formula	case	functional	remark	result
freestanding (110)-oriented tetragonal Hf0.5Zr0.5O2 (P42/nmc) thin film with a thickness of 4 cation layers	indexed on a 3.6 × 3.6 × 5.2 Å cell, Hf and Zr in alternate planes, with 2 H2O taken up on each face per 26 Å² cell	r2SCAN+rVV10	not checked against measurements; sensitive to the arrangement of H	absolute difference in E_vac between the top and bottom surfaces 0.00 eV
freestanding (101)-oriented nonpolar Pbcn ZrO2 thin film with a thickness of 8 cation layers	indexed on a 5.0 × 5.6 × 5.2 Å cell, with 2 H2O taken up on each face per 41 Å² cell	LDA on r2SCAN+rVV10 geometries	not checked against measurements; the Pbcn crystal isn't quite a minimum; it may have no barrier to the lower form; sensitive to the arrangement of H; only metastable	absolute difference in E_vac between the top and bottom surfaces 0.00 eV
m-HfO2 (010) slab in vacuum (P21/c, 6 cation layers)	with 1 H2O taken up on each face per 26 Å² cell	HSE06 on r2SCAN+rVV10 geometries	not checked against measurements; sensitive to the arrangement of H	absolute difference in E_vac between the top and bottom surfaces 0.31 eV; change in ionization potential relative to the bare film (from the bulk VBM, averaged over both surfaces) -1.32 eV